formula	symmetry	system	theory	electron affinity (EA) [eV]
Cd2HgSTe2(010) slab	Imm2	8.9 Å thick	PBE0@PBE	3.74